amorphous indium zinc oxide with an atomic In:Zn ratio of 1:1, In atom (bonded to 6 O; to 5 O without the defect; 3.80 Å from the defect) at an O vacancy (charge 0; the missing O was bonded to 4 In; nearest metals In at 1.4 Å, In at 2.0 Å, In at 2.4 Å, In at 2.5 Å and Zn at 3.3 Å) / r²SCAN (remark: such values missed their lab check, which had only other elements; a learned potential made the glass; the sign means little, as η is near 1) / QCC C_Q for In-115: 175 MHz / quadrupolar asymmetry: 0.91
amorphous indium zinc oxide with an atomic In:Zn ratio of 2:1, In atom (bonded to 5 O; 3.75 Å from the defect) at interstitial H (charge -1; as a hydroxyl; nearest metals In at 2.4 Å, In at 2.7 Å, In at 2.7 Å, In at 3.3 Å and In at 3.4 Å) / r²SCAN (remark: such values missed their lab check, which had only other elements; a learned potential made the glass; it may ionize in a larger cell; metals trap two of the electrons, and in HSE06 such forms are almost never as stable as charge +1; the sign means little, as η is near 1) / QCC C_Q for In-115: -228 MHz / quadrupolar asymmetry: 0.93
amorphous In-Ga-Zn oxide (In:Ga:Zn = 10:1:1), In atom (bonded to 6 O; 3.49 Å from the defect) at an O vacancy holding two H (charge +2; as one H on metal and a hydroxyl; the missing O was bonded to 2 In and 1 Ga; nearest metals Ga at 1.8 Å, In at 2.0 Å, In at 2.3 Å, In at 3.2 Å and In at 3.5 Å) / r²SCAN (remark: such values missed their lab check, which had only other elements; a learned potential made the glass; the sign means little, as η is near 1) / QCC C_Q for In-115: -193 MHz / quadrupolar asymmetry: 0.97
amorphous indium gallium oxide with an atomic In:Ga ratio of 3:1, In atom (neighbours O at 2.08, 2.09, 2.11, 2.19 and 2.26 Å; nearest metal In at 3.16 Å; 2.41 Å from the defect) at interstitial H (charge +1; as a hydroxyl; nearest metals In at 2.4 Å, In at 2.4 Å, In at 2.8 Å, In at 2.9 Å and In at 2.9 Å) / LAK on r2SCAN geometries (remark: such values missed their lab check, which had only other elements; a learned potential made the glass) / QCC C_Q for In-115: -214 MHz / quadrupolar asymmetry: 0.49
amorphous mixed oxide of indium, gallium and zinc in the atomic proportions 3:1:1, In atom (bonded to 5 O; 2.93 Å from the defect) at an O vacancy (charge +2; the missing O was bonded to 3 In and 1 Zn; nearest metals In at 2.5 Å, In at 2.6 Å, Zn at 2.7 Å, In at 2.9 Å and In at 3.4 Å) / LAK on r2SCAN geometries (remark: such values missed their lab check, which had only other elements; a learned potential made the glass) / QCC C_Q for In-115: 369 MHz
amorphous indium gallium oxide with an atomic In:Ga ratio of 1:1, In atom (bonded to 6 O at 2.01 to 2.56 Å), pristine, quenched model 7 / r2SCAN with semicore states (remark: such values missed their lab check, which had only other elements; a learned potential made the glass) / QCC C_Q for In-115: -519 MHz
amorphous indium zinc oxide with an atomic In:Zn ratio of 5:1, In atom (bonded to 6 O at 2.08 to 2.31 Å), pristine, quenched model 6 / LAK on r2SCAN geometries (remark: such values missed their lab check, which had only other elements; a learned potential made the glass) / QCC C_Q for In-115: -289 MHz
a-InGaZnO4 obtained at a quenching rate of 3 K ps⁻¹, In atom (bonded to 6 O at 2.07 to 2.27 Å), pristine, quenched model 6 / r2SCAN with semicore states (remark: such values missed their lab check, which had only other elements; a learned potential made the glass; the sign means little, as η is near 1) / QCC C_Q for In-115: -104 MHz
amorphous mixed oxide of indium, gallium and zinc in the atomic proportions 3:2:1, In atom (bonded to 5 O; to 6 O without the defect; 2.49 Å from the defect) at an O vacancy holding one H (charge +1; as H on metal; the missing O was bonded to 2 In and 2 Ga; nearest metals Ga at 1.8 Å, Ga at 2.1 Å, In at 2.5 Å, In at 2.6 Å and In at 3.6 Å) / HSE06 on r2SCAN geometries (remark: such values missed their lab check, which had only other elements; a learned potential made the glass) / QCC C_Q for In-115: -250 MHz
amorphous indium zinc oxide with an atomic In:Zn ratio of 1:5, In atom (bonded to 5 O; 3.57 Å from the defect) at an O vacancy (charge +2; the missing O was bonded to 1 In and 3 Zn; nearest metals Zn at 2.0 Å, Zn at 2.2 Å, Zn at 2.5 Å, In at 2.6 Å and In at 3.3 Å) / HSE06 on r2SCAN geometries (remark: such values missed their lab check, which had only other elements; a learned potential made the glass) / QCC C_Q for In-115: -239 MHz
amorphous indium gallium oxide with an atomic In:Ga ratio of 2:1, In atom (bonded to 6 O at 2.14 to 2.35 Å), pristine, quenched model 8 / LAK on r2SCAN geometries (remark: such values missed their lab check, which had only other elements; a learned potential made the glass; the sign means little, as η is near 1) / QCC C_Q for In-115: 175 MHz
amorphous In-Ga-Zn oxide (In:Ga:Zn = 2:3:1), In atom (bonded to 6 O; 2.48 Å from the defect) at interstitial H (charge +1; as a hydroxyl; nearest metals Ga at 2.4 Å, In at 2.5 Å, Ga at 2.5 Å, Ga at 2.8 Å and Ga at 3.0 Å) / LAK on r2SCAN geometries (remark: such values missed their lab check, which had only other elements; a learned potential made the glass; includes a lasting rearrangement of the glass) / QCC C_Q for In-115: 201 MHz
amorphous In-Zn oxide (In:Zn = 1:3), In atom (bonded to 6 O; 3.70 Å from the defect) at an O vacancy holding one H (charge -1; as H on metal; the missing O was bonded to 3 In and 1 Zn; nearest metals Zn at 1.8 Å, In at 1.9 Å, Zn at 2.0 Å, In at 2.8 Å and In at 3.7 Å) / LAK on r2SCAN geometries (remark: such values missed their lab check, which had only other elements; a learned potential made the glass; it may ionize in a larger cell; metals trap two of the electrons, and in HSE06 such forms are almost never as stable as charge +1; includes a lasting rearrangement of the glass) / QCC C_Q for In-115: 138 MHz
amorphous indium zinc oxide with an atomic In:Zn ratio of 1:2, In atom (bonded to 5 O at 2.07 to 2.25 Å), pristine, quenched model 6 / LAK on r2SCAN geometries (remark: such values missed their lab check, which had only other elements; a learned potential made the glass) / QCC C_Q for In-115: -236 MHz
amorphous mixed oxide of indium, gallium and zinc in the atomic proportions 2:1:1, In atom (bonded to 4 O; to 5 O without the defect; 2.12 Å from the defect) at an O vacancy (charge 0; the missing O was bonded to 3 In and 1 Zn; nearest metals Zn at 1.5 Å, In at 2.1 Å, In at 2.1 Å, In at 2.6 Å and In at 3.5 Å) / HSE06 on r2SCAN geometries (remark: such values missed their lab check, which had only other elements; a learned potential made the glass; it may ionize in a larger cell) / QCC C_Q for In-115: 244 MHz
amorphous mixed oxide of indium, gallium and zinc in the atomic proportions 2:1:2, In atom (bonded to 6 O; 2.62 Å from the defect) at interstitial H (charge -1; as H on metal; nearest metals Zn at 1.6 Å, In at 2.1 Å, In at 2.6 Å, In at 3.0 Å and In at 3.4 Å) / HSE06 on r2SCAN geometries (remark: such values missed their lab check, which had only other elements; a learned potential made the glass; usually not the lowest form at this charge) / QCC C_Q for In-115: 246 MHz
amorphous In-Ga-Zn oxide (In:Ga:Zn = 1:2:1), In atom (bonded to 5 O at 2.06 to 2.39 Å), defect-free, quenched sample 6 / LAK on r2SCAN geometries (remark: such values missed their lab check, which had only other elements; a learned potential made the glass) / QCC C_Q for In-115: -320 MHz
amorphous In-Ga-Zn oxide (In:Ga:Zn = 4:1:1), In atom (bonded to 5 O; 3.73 Å from the defect) at an O vacancy (charge +2; the missing O was bonded to 4 In; nearest metals In at 2.0 Å, In at 2.3 Å, In at 2.5 Å, In at 2.6 Å and In at 3.1 Å) / HSE06 on r2SCAN geometries (remark: such values missed their lab check, which had only other elements; a learned potential made the glass; includes a lasting rearrangement of the glass) / QCC C_Q for In-115: -82 MHz
amorphous mixed oxide of indium, gallium and zinc in the atomic proportions 1:4:1, In atom (bonded to 5 O at 2.04 to 2.18 Å), pristine, quenched model 7 / LAK on r2SCAN geometries (remark: such values missed their lab check, which had only other elements; a learned potential made the glass) / QCC C_Q for In-115: 81 MHz
amorphous indium gallium oxide with an atomic In:Ga ratio of 1:2, In atom (bonded to 4 O at 2.02 to 2.10 Å), pristine, quenched model 7 / LAK on r2SCAN geometries (remark: such values missed their lab check, which had only other elements; a learned potential made the glass) / QCC C_Q for In-115: -284 MHz
amorphous form of In2O3, In atom (bonded to 6 O at 2.09 to 2.54 Å) (the lower in coupling of 2 such), pristine, quenched model 5 / r2SCAN with semicore states (remark: such values missed their lab check, which had only other elements; a learned potential made the glass) / QCC C_Q for In-115: 190 MHz
amorphous In-Ga-Zn oxide (In:Ga:Zn = 5:1:3), In atom (bonded to 6 O; 3.55 Å from the defect) at an O vacancy holding one H (charge -1; as H on metal; the missing O was bonded to 2 In, 1 Ga and 1 Zn; nearest metals Ga at 1.8 Å, In at 2.1 Å, In at 2.2 Å, Zn at 2.2 Å and In at 3.5 Å) / r²SCAN (remark: such values missed their lab check, which had only other elements; a learned potential made the glass; it may ionize in a larger cell; metals trap two of the electrons, and in HSE06 such forms are almost never as stable as charge +1) / QCC C_Q for In-115: -103 MHz / quadrupolar asymmetry: 0.49
amorphous In-Ga oxide (In:Ga = 1:5), In atom (bonded to 5 O; to 6 O without the defect; 3.42 Å from the defect) at an O vacancy (charge 0; the missing O was bonded to 1 In and 2 Ga; nearest metals In at 1.4 Å, Ga at 1.5 Å, Ga at 2.5 Å, In at 3.4 Å and Ga at 3.6 Å) / LAK on r2SCAN geometries (remark: such values missed their lab check, which had only other elements; a learned potential made the glass) / QCC C_Q for In-115: 183 MHz
amorphous mixed oxide of indium, gallium and zinc in the atomic proportions 5:1:6, In atom (bonded to 6 O; 3.27 Å from the defect) at an O vacancy (charge 0; the missing O was bonded to 4 Zn; nearest metals Zn at 1.5 Å, Zn at 1.6 Å, Zn at 1.7 Å, Zn at 2.9 Å and Zn at 3.2 Å) / LAK on r2SCAN geometries (remark: such values missed their lab check, which had only other elements; a learned potential made the glass) / QCC C_Q for In-115: 314 MHz